- Ac4 S3 Sb1 (space group I4/mmm): r2SCAN meta-GGA polarised reflectance contrast ΔR at 555 nm 2 points
- B12 Cs7 H12 (space group Pm-3), wavelength: 555, thickness: 200: r2SCAN meta-GGA polarised reflectance contrast ΔR at 555 nm 0 points